DFT results

## W2CoNi2Si4 (P3m1, No. 156)
PET-OMat-S (machine-learned potential) results
elastic constant C44: 87.27 GPa
Poisson's ratio (Hill average): 0.366
longitudinal speed of sound in a polycrystal: 5.356 km/s
transverse speed of sound in a polycrystal: 2.460 km/s
elastic Debye temperature: 341.1 K

## CoIrHf3Si4 (Cm)
r²SCAN results
mean distance from the Ir site to its 3 nearest neighbours: 2.341 Å